DFT results

| crystal | symmetry | method | result |
|---|---|---|---|
| tetragonal K₄Mg₃Cl₁₀ | No. 139 | r²SCAN+rVV10 shifted to the HSE06 gap | n_∞ 1.65; electronic contribution to the dielectric constant 2.71; RI at 589 nm 1.66; Δn(λ → ∞) 0.000; Δn at 589 nm 0.000; reciprocal dispersive power 51 |
| orthorhombic ScZrAu₆ | No. 25 | r2SCAN | interband contribution to ε_2 at 3 eV 11; interband contribution to ε_2 at 5 eV 11 |
| trigonal Y₂MgZn₆ | No. 164 | r2SCAN | unscreened intraband plasma energy 5.12 eV; minimum unscreened ħω_p over polarizations 5.00 eV; energy of the lowest-lying plasmon 12.77 eV; Q_LSP (−ε′/ε″) at 633 nm 1.0; solar absorptance α_s (opaque) 30 %; visible transmittance T_vis at a film thickness of 10 nm 36 % |
| orthorhombic RbSr₂PuO₅ | No. 71 | r²SCAN+U | distance between the nearest plutonium and oxygen atoms 2.13 Å; distance between the nearest strontium and oxygen atoms 2.42 Å; distance between the nearest rubidium and oxygen atoms 3.17 Å |